With r2SCAN+SOC, we obtain for cubic Mg$_4$ZnCd$_3$Hg$_4$ intermetallic (P$\bar{4}$3m, cubic) (on the lattice of Mg4ZnCd3In4) a calculated electronic band gap of 0.0 eV.
With rVV10, we obtain for orthorhombic GeO$_2$ (Cmc2$_1$, orthorhombic) a calculated electronic band gap of 2.4 eV. When GeO2 (rutile, P42/mnm) is measured, the band gap is 4.68 eV.
Calculations on rhombohedral Al$_4$InNAs$_4$ (R3m, rhombohedral) with vdW-DF3-opt1 yield a calculated electronic band gap of 0.0 eV.
With DD-r2SCANH, we obtain for monoclinic RbVBr$_6$ (rubidium vanadium bromide) (C2/m, monoclinic) (on the lattice of CsVBr6) a calculated electronic band gap of 1.5 eV.